Simulation summary

W2N3 in P63/mcm by DFT (r2SCAN) => net magnetization 0.0 μ_B/atom
PdPtS$_{2}$ in R$\bar{3}$ by hybrid DFT (HSE06) => computed smallest direct gap 1.45 eV, ρ 6.71 g/cm³, decomposition energy ΔE$_{d}$ (compound minus competing phases) 47 meV per atom
MoCo in P21/m, (010) surface by DFT (r2SCAN) => surface formation energy 2.6 J m⁻²
RuReO$_{6}$ in R$\bar{3}$ by DFT (r2SCAN) => volume per atom 12 A^3/atom
MnCo$_{3}$Al$_{4}$ in P4/mmm by DFT (r2SCAN) => max. atomic moment 3.04 μB, magnetization 0.17 T, magnitude of the spin polarisation P at the Fermi energy 43 %, FM stabilisation energy against the most favourable competing order 22 meV per magnetic atom
Fe$_{4}$CoPd$_{6}$Pt$_{7}$ in Amm2 by DFT (r2SCAN) => enthalpy of formation -0.2 eV atom⁻¹
full-Heusler Co$_{2}$ZrSi by DFT (r2SCAN) => volume per atom 13 A^3/atom
MnGa$_{2}$ in P4/mmm by DFT (r2SCAN) => E(lowest collinear) − E(spin spiral) 0.0 meV per magnetic atom, spin-spiral twist rate q 0 ° per nm, canting angle from collinear alignment of the spin spiral's closest spins that rotate relative to each other 0.00 °
Mg$_{5}$B$_{2}$ in C2/c by DFT (r2SCAN) => ρ 2.09 g/cm³, decomposition energy ΔE$_{d}$ (compound minus competing phases) 305 meV per atom, E$_{coh}$ 2.76 eV atom⁻¹, density of states at the Fermi level 0.25 per eV per atom
BaYZr2O5N in P1 by DFT (r2SCAN) => volume per atom 14 A^3/atom
Bi$_{3}$NiO$_{6}$ in P2$_{1}$/c by r²SCAN+U+rVV10 => max. atomic moment 1.61 μB, magnetization 0.09 T, FM stabilisation energy against the most favourable competing order 46.9 meV per magnetic atom
GaSnTaO6 in P42nm by r²SCAN+rVV10 => ρ 7.69 g/cm³, decomposition energy ΔE$_{d}$ (compound minus competing phases) 34 meV per atom, E$_{coh}$ 6.00 eV atom⁻¹
CuMgCrTe$_{3}$ in Pmmm by r²SCAN+rVV10 => net magnetization 0.0 μ_B/atom
WBeC in Pnma by DFT (r2SCAN) => enthalpy of formation 0.2 eV atom⁻¹
NiSiB2O6 in C2/c by r²SCAN+U => enthalpy of formation -2.4 eV atom⁻¹
GeO in Pnma by r²SCAN+rVV10 => ρ 4.78 g/cm³, decomposition energy ΔE$_{d}$ (compound minus competing phases) 214 meV per atom, E$_{coh}$ 4.67 eV atom⁻¹
Cu$_{4}$Ti$_{3}$S$_{6}$ in P2$_{1}$/m, (10$\bar{2}$) face by DFT (r2SCAN) => E$_{vac}$ − E$_{F}$ 4.3 eV
Na$_{2}$HfS$_{3}$ in C2/c by hybrid DFT (HSE06) => volume per atom 21 A^3/atom
UNb3 in P21/m by DFT (r2SCAN) (remark: the magnetic order is undecided) => net magnetization 0.0 μ_B/atom
Mn$_{2}$CoSi$_{3}$ in P6$_{3}$/mcm by DFT (r2SCAN) => volume per atom 12 A^3/atom
MgSiO$_{3}$ post-perovskite by DFT (r2SCAN) => bulk modulus 225 GPa [measured: bulk modulus = 248 GPa (post-perovskite, zero-pressure value from equation-of-state fit to high-pressure data, laser-heated diamond anvil cell)]
Zr(CO3)2 in P21/c by r²SCAN+rVV10 => ρ 3.14 g/cm³, decomposition energy ΔE$_{d}$ (compound minus competing phases) 23 meV per atom, E$_{coh}$ 6.44 eV atom⁻¹
Ti$_{5}$B$_{9}$C in Amm2 by DFT (r2SCAN) => enthalpy of formation -1.0 eV atom⁻¹
NiInAlO4 in Imma by r²SCAN+U => volume per atom 11 A^3/atom
B$_{2}$O$_{3}$-II by diffusion Monte Carlo on cohesion (with LDA's fixed nodes) => DMC cohesive energy 6.72 eV atom⁻¹ [measured: B2O3 (phase not stated): cohesive energy = 3145.7 kJ/mol (298.15 K, enthalpy of atomisation at 298 K)]
Sr3Y2Sb4 in Pmc21 by r²SCAN+rVV10 => enthalpy of formation -1.3 eV atom⁻¹
Li$_{3}$Y$_{2}$InF$_{12}$ in P2/c by DFT (r2SCAN) => volume per atom 12 A^3/atom
MnFe$_{5}$ in P6$_{3}$mc, double counting: fixed, bands: r2scan, kelvin: 600 by r²SCAN+DMFT at 600 K with a fixed double counting => relative DMFT spectral weight of the magnetic ions at the poorer gap edge (taken as 0 for no gap or a gap set by a wide band) 0.00 %, average long-lived magnetic moment of the Mn atoms from DMFT 3.40 μB
CuIn$_{3}$Si$_{2}$ in P$\bar{3}$m1 by DFT (r2SCAN) => net magnetization 0.0 μ_B/atom
CuCoAsO$_{5}$ in P$\bar{1}$ by r²SCAN+U+rVV10 => ρ 5.85 g/cm³, decomposition energy ΔE$_{d}$ (compound minus competing phases) 48 meV per atom
Cr4MnAl2 in I4/mmm by DFT (r2SCAN) => ρ 5.58 g/cm³, decomposition energy ΔE$_{d}$ (compound minus competing phases) 64 meV per atom, E$_{coh}$ 3.59 eV atom⁻¹, density of states at the Fermi level 0.42 per eV per atom
Hg$_{2}$OS in P1 by r²SCAN+rVV10 => ρ 9.11 g/cm³, decomposition energy ΔE$_{d}$ (compound minus competing phases) 15 meV per atom, E$_{coh}$ 2.40 eV atom⁻¹, density of states at the Fermi level 0.07 per eV per atom